GGA-PBE predicts that the (0 1 0) facet of Ti2N2O (Cmc21) (6.1 Å film) has an ionization potential of 4.81 eV. HSE06@PBE gives a sheet of As4S3Se3 (Cm) (1 layer) an ionization potential of 5.62 eV. LDA predicts that a (110)-oriented film of magnesium oxide (about 8 Å thick) has an ionization potential of 5.76 eV. r²SCAN gives the (1 0 1) facet of ThCr2Si2-type Ru2BaAs2 (4.0 Å film) an ionization potential of 4.32 eV.